First-principles data

r²SCAN+U gives monoclinic Rb4Cu2HgO4 (space group C2/m) a calculated band gap of 1.89 eV.
r²SCAN+rVV10 gives cubic Cs3BaBi4O12 (space group Im-3m) an atomic volume of 15.9 Å3/atom.